At the harmonic transition-state theory on RPBE//rev-vdW-DF2 level, the reaction Mo((CH3)3CN)2Cl2* + Al(CH3)3* → Mo((CH3)3CN)2Cl* + Al(CH3)3Cl* on Mo(110) (remark: a pose with a barely broken bond is lower; only an estimate, as no saddle converged) shows a base-10 logarithm of the per-site reverse rate constant in s⁻¹ at 300 °C and unit coverages of 3.0.